Compound & Symmetry & Theory & Result \\
\hline
orthorhombic Al4Zn2PdNiEu2 & Amm2 & r2SCAN & energy of mixing from EuNiZnAl2 and EuPdZnAl2 in the I4mm structure -0.499 meV/atom; Poisson's ratio (Hill average) 0.309; longitudinal speed of sound in a polycrystal 4.451 km/s; transverse speed of sound in a polycrystal 2.342 km/s; elastic Debye temperature 292.3 K \\
SrPb2Bi & P4/mmm & PET-MAD-S 1.6 (machine-learned potential) & bulk modulus 39 GPa \\